Computed values

At the DFT-LDA level, Cd2 Se1 Te1 (space group P3m1) (+2.4% (0001) biaxial strain) shows an energy difference ΔE with respect to the unstrained lattice of 8.408 meV per atom and a mean in-plane stress (negative in compression) of 1.932 GPa.
According to DFT (PBE), Pb1 Se1 Sn1 Te1 (space group P4/mmm) (+1.5% uniaxial strain parallel to [001]) has an energy difference ΔE with respect to the unstrained lattice of 2.330 meV per atom and a uniaxial normal stress (compression negative) of 1.530 GPa.
According to GFN1-xTB (tight binding), C5 Ti4 W1 (space group R-3m) (+1.6% (0001) biaxial strain) has a volume per atom of 9.7 Å³ per atom.
According to DFT (PBE), VMoC (space group P3m1) (-0.5% biaxial strain in the (11-20) plane) has a calculated band gap of 0.00 eV. Experimentally, unstrained VMoC (hexagonal) has a band gap of 0 eV (a metal, no gap).